Simulation summary

CuHgSe$_2$ [I-42d, #122] / r2SCAN (remark: without scattering by electrons; metallic, and in good metals electrons carry most of the heat; the lattice part leaves out scattering by electrons, so may be too high) / κ$_L$ along a at 300 K (BTE, r2SCAN) 1.49 W m-1 K-1 / b-axis lattice thermal conductivity at 300 K from the Boltzmann transport equation with r2SCAN 1.49 W m-1 K-1 / lattice contribution to the c-axis thermal conductivity at 300 K from Boltzmann transport theory at the r2SCAN level 1.60 W m-1 K-1 / direction-averaged phonon thermal conductivity of the isotopically pure crystal at 300 K from the Boltzmann transport equation with r2SCAN 1.53 W m-1 K-1 / r2SCAN-BTE phonon thermal conductivity at 300 K, maximised over all directions 1.60 W m-1 K-1
AlCuHg$_2$S$_4$ [I-4, #82] / DD-RSH-CAM with spin-orbit coupling / calculated band gap 1.82 eV
LaZnGa [P63/mmc] / r2SCAN / formation energy from the elements -0.61 eV per atom
ThB2O5 [C2/c] / HSE06 / calculated band gap 6.94 eV
In$_2$O$_7$Rb$_2$Sc$_2$ [P-31m, #162] / r2SCAN / formation energy from the elements -2.52 eV per atom
Au$_2$BaSn$_2$ [P4/nmm, #129] / r2SCAN / mean imaginary relative permittivity ε″ due to interband transitions in the 800–2500 nm range 25.3 / volume-normalized absorption cross-section of a small spherical particle in water, averaged over λ = 700–1350 nm 6.8 μm² per μm³ / volume-normalized absorption cross-section of a small spherical particle in water, averaged over λ = 400–700 nm 20.7 μm² per μm³
AgAlSiTe$_4$ [I-4, #82] / HSE06 / κ$_L$ along the highest-κ$_L$ direction (HSE06, 300 K) 2.42 W m-1 K-1
ZrCuSiAs-type AsLaOZn / HSE06 / HSE06 lattice thermal conductivity in the a direction at 300 K from the phonon BTE 7.82 W m-1 K-1 / HSE06 phonon thermal conductivity in the b direction at 300 K from Boltzmann transport theory 7.82 W m-1 K-1 / lattice thermal conductivity along the c axis at 300 K (BTE, HSE06) 3.03 W m-1 K-1 / phonon MFP at 50% of cumulative κ$_L$ at 300 K from the HSE06 Boltzmann transport equation 20.5 nm / Tr(κ$_L$)/3 of the isotope-pure crystal at 300 K from the phonon Boltzmann equation with HSE06 6.27 W m-1 K-1 / Γ$_{4ph}$/Γ$_{total}$ of heat-carrying modes (300 K, BTE, HSE06) 6.9 %
MoPdTi$_2$ [P4/mmm, #123] / r2SCAN / density ρ 7.92 g/cm^3 / energy relative to competing phases -49 meV per atom / atomization energy per atom 5.20 eV per atom / electronic DOS g(E$_F$) 0.61 per eV per atom
antiperovskite Ca$_3$GeN / r2SCAN, for the best-conducting or the mean polarisation (remark: above a zero of ε1 at 1.52 eV that is too damped to count) / lowest plasmon excitation energy (polarization-averaged or polarized along the best-conducting direction) 6.59 eV
GdO$_4$V [I4$_1$/amd, #141] / Boltzmann equation in r2SCAN (remark: without scattering by spins) / max/min LTC anisotropy at 300 K (DFT-r2SCAN + BTE) 1.24 / worst-direction phonon thermal conductivity k$_{ph}$ at 300 K (Boltzmann transport, r2SCAN) 7.51 W m-1 K-1 / mean phonon thermal conductivity at 300 K calculated with the r2SCAN functional 8.1 W m-1 K-1; vs experiment: thermal conductivity 9.63 W/(m K) (zircon, single crystal, along a, 300 K, 1.3 at% Nd)
HfS$_3$Sn [Pnma, #62], temperature: 300, carriers: holes, doping: 19 / r2SCAN / p-type power factor anisotropy at 300 K (AMSET, best-axis peak over worst-axis value at the same doping) 2.5 / maximum p-type thermoelectric figure of merit at 300 K (assumed κ$_L$) 0.07 / valence-band deformation potential 2.3 eV / high-frequency dielectric constant used as input to AMSET 7.9
Li2CaSiO4 [I-42m] / full matrix elements in PBEsol, on HSE06's bands / mobility of electrons from a full-matrix-element calculation 52 cm²/Vs
eta-Nb$_3$Ni$_2$Si / r2SCAN, from the Fermi surface / direction-averaged plasma frequency 1.64 eV
Ag$_2$S$_3$Si [P2$_1$/c, #14] / HSE06 / calculated band gap 2.53 eV
As$_2$ClLa$_3$ [Immm, #71] / r2SCAN / λ⟨ω²⟩ (r2SCAN, with any SOC correction) 70 meV² / logarithmically averaged phonon energy ħω_log 13.4 meV
O$_6$ScV$_2$ [Cm, #8] / r2SCAN+U (remark: without LO-TO splitting) / top zone-centre optical mode 896 cm⁻¹
Ga$_3$Mg$_5$Rb$_2$ [I4/mmm, #139] / Meep, on r2SCAN / WGP ER (λ = 365 nm) 26.6 dB / optical transmission through the wire-grid polarizer (WGP) at 365 nm 73 %
S$_6$Y$_5$ [C2/m, #12] / r2SCAN+rVV10 / polarization-dependent reflectance difference (633 nm) 14 points / mean imaginary relative permittivity ε″ due to interband transitions in the 800–2500 nm range 7.4 / volume-normalized absorption cross-section of a small spherical particle in water, averaged over λ = 700–1350 nm 23.5 μm² per μm³ / volume-normalized absorption cross-section of a small spherical particle in water, averaged over λ = 400–700 nm 23.4 μm² per μm³
BaO$_8$P$_2$Si [C2/m, #12] / r2SCAN0 / net spin moment 0.00 μB per atom
ReTa$_3$ [Fm-3m, #225] / the Boltzmann equation for a metal (r2SCAN, scaled by Ziman's formula, with PBEsol's spin-orbit correction) / electrical resistivity due to phonon scattering at 77 K in the Ziman approximation, using r2SCAN with any correction for spin-orbit interaction 1.33 μΩ cm
Gd$_3$NbO$_7$ [Cmcm, #63] / r2SCAN (remark: the magnetic order is undecided) / maximum local magnetic moment 6.87 μB / saturation magnetic polarisation J$_s$ 0.00 T / energy of the lowest non-ferromagnetic order relative to the ferromagnetic state -3 meV per magnetic atom
As$_2$O$_8$Zn$_3$ [P2$_1$/c, #14], gap: HSE06, wavelength: 589, thickness: 500 / r2SCAN with independent particles and HSE06's gap, at 589 nm / real part of the refractive index at 589 nm (provided the direct gap exceeds the photon energy) 1.745 / birefringence Δn at 589 nm for a photon energy below the direct gap 0.037
Cu$_4$YZn [P-6m2, #187] / r2SCAN / volume per atom 14.9 Å3/atom
Al$_3$Fe$_4$Si [I4/mmm, #139] / r2SCAN / formation energy from the elements -0.19 eV per atom
Ca$_5$Cu$_2$ (1 1 -1) [C2/c, #15] / r2SCAN / WF 2.82 eV
Al$_2$Ca$_4$O$_{11}$Si$_2$ [C2, #5] / r2SCAN / G 89 GPa / Young's modulus 223 GPa
B$_4$NbSm [Cmmm, #65], spin-orbit: if heavy / phonons alone in r2SCAN, at 300 K / phonon contribution to the electrical resistivity at 300 K at the r2SCAN level, with any spin-orbit coupling (SOC) correction included 29.39 μΩ cm / electron λ$_{mfp}$ (300 K, r2SCAN, any SOC correction applied) 13.8 nm
1T-CrSe$_2$ / r2SCAN+rVV10, with independent particles / imaginary refractive index k of the film at 365 nm 1.89 / refractive index n of the film at 365 nm 2.47
AgLaO$_2$ [R-3m, #166] / HSE06 / highest principal lattice thermal conductivity at 300 K from the Peierls–Boltzmann equation with the HSE06 hybrid functional 18.56 W m-1 K-1
Hg2PbSiP4 [I-4] / r2SCAN / bulk modulus B$_0$ 68 GPa
Cu$_2$MgS$_2$Se$_2$Si (1 0 0) [C2, #5] / r2SCAN (remark: may be polar) / surface energy γ 1.04 J/m2